Computed values

Within r2SCAN meta-GGA, PdNi3Si4 (space group No. 38) (+2% biaxial strain in the (100) plane, other dimensions held) is found to have an electrical resistivity at 300 K of 14.4 μΩ-cm.
YSc2GaN4 (space group Pm) was studied in QSGW, where its calculated band gap equals 3.24 eV.
Cd2HgSeTe2 (space group No. 8) (+1.12% shear strain between [001] and [010]) was studied in DSH, where its calculated band gap equals 1.03 eV.
TaSn (space group No. 198) was studied in DFT (PBEsol), where its calculated band gap equals 0.00 eV.
Within r2SCAN meta-GGA, ordered AuAlSe0.5S1.5 (space group No. 1) is found to have a mean bond length at the Se site for 4-fold coordination of 2.504 Å.
Within DFT (PBEsol), Y3PTe2 (space group No. 164) is found to have a ρ0λ within the basal plane of 19.18 10⁻¹⁶ Ω m², a ρ0 × λ (∥ c) of 21.04 10⁻¹⁶ Ω m², a νH of 0.268, a polycrystalline longitudinal sound velocity of 4.662 km s⁻¹, an isotropic aggregate VS of 2.626 km s⁻¹ and an elastic Debye temperature θD of 293.7 K.
Within PBEsol+SOC, ScTi3N4 (space group Pm-3m) is found to have a volume per atom of 9.7 Å^3/atom.
Within rVV10, ordered MoS0.5SeTe0.5 (space group No. 6) (-2% biaxial strain in the (001) plane) is found to have a lowest Γ-point phonon frequency excluding acoustic modes (imaginary reported as negative) of 103.0 cm^-1.